BEEF-vdW gives neutral aluminum on the nickel site (site 2 of 3) in RhCo₂Ni₃Al₆ [Amm2, no. 38] (24-atom cell) an average DOS within approximately ±0.4 eV of the Fermi level of 0.431 states/eV per atom, a spin polarization P close to the Fermi level of 4.64 %, a total spin moment per cell of 1.213 μB and a largest local spin magnetic moment μ_spin of 0.415 μB.
HSE06 hybrid DFT predicts that Ba₂CuO₄ (001) [I4/mmm, no. 139] (19.1 Å film) has an average DOS within approximately ±0.2 eV of the Fermi level of 0.123 states/eV per atom.
r2SCAN meta-GGA predicts that Sr₂Rh₃Sb₄ (110) [Fmmm, no. 69] (10.3 Å film) has an average DOS within approximately ±0.2 eV of the Fermi level of 0.471 states/eV per atom.
PET-MAD-S 1.6 (machine-learned potential) predicts that Rh8InGaAl6 [I4/mmm] has a G_Hill of 93.05 GPa, a Hill Young's modulus EH of 237.5 GPa, a highest zone-center phonon frequency of the computed cell of 372.6 1/cm, a Rh₄GaAl₃–Rh₄InAl₃ mixing energy (P4/mmm endmembers as reference) of 2.607 meV/atom, a Poisson's ratio from the Hill-averaged bulk and shear moduli of 0.276 and a vL (polycrystal) of 5.827 km s⁻¹.
r2SCAN meta-GGA gives substitutional germanium on the arsenic site in HfTiAsP [P3̄m1, no. 164] (1 in 8) a substitution energy of 1.16 eV.
r2SCAN-L predicts that a neutral aluminum vacancy (14-fold site) in Ru₂CoAgAl₄ [R3̄m, no. 166] (32-atom cell) has an average DOS within approximately ±0.4 eV of the Fermi level of 0.318 states/eV per atom.
DFT (PBEsol) gives Ag₃Cu (112̄0) [P6̄m2, no. 187] (7.0 Å film) (remark: doubtful: the cells may differ in a second way, such as a distortion that only some of them made, so their differences needn't come from the stated change) a work function φ of 4.45 eV.
r2SCAN meta-GGA gives substitutional gallium on the zinc site (site 1 of 2) in La₄Zn₃Si₅ [P6̄m2, no. 187] (1 in 9) a unit-cell parameter a of 4.187 angstrom, a cell length c of 17.57 angstrom, a mean distance between the dopant and its 3 nearest neighbours of 2.440 angstrom and a relative change in volume per atom of -0.064 %.
PET-OMat-S (machine-learned potential) gives substitutional sulfur on the antimony site in Ba₄SbBiO [I4mm, no. 107] (1 in 5) a substitution energy of -0.81 eV.
DFT (PBEsol) predicts that PtAg₃ [R3̄m, no. 166] has a softest optical mode frequency at q = 0 (negative if unstable) of 48.62 1/cm.
PET-OMat-S (machine-learned potential) predicts that LaCe2Fe3Ge9 [Fmm2] has a Debye temperature from elastic wave velocities of 321.7 K.
v2-sregTM gives WAl₃ [C2/m, no. 12] an average DOS within approximately ±0.4 eV of the Fermi level of 0.174 states/eV per atom.